Computed values

crystal & system & functional & remark & transition level above valence band of amorphous In3GaZn2O8 (+3/+1) [eV] & transition level below conduction band of amorphous In3GaZn2O8 (+3/+1) [eV] & transition level above valence band of amorphous HfO2 (+3/+1) [eV] & transition level below conduction band of amorphous HfO2 (+3/+1) [eV] \\
\hline
gallium interstitial close to the amorphous HfO$_2$/amorphous In$_3$GaZn$_2$O$_8$ interface & 0.0 Å into the amorphous In3GaZn2O8 from interface 2, bonded to 4 O at charge +3, bonded to 1 Ga + 3 O at charge +1 & hybrid DFT (HSE06) & one site in one model; one charge is only metastable; the glass itself may hold the carrier; includes a wider rearrangement of the stack; not converged with the cell's size; this method missed its lab check & 3.12 & -0.86 & 3.09 & 2.47 \\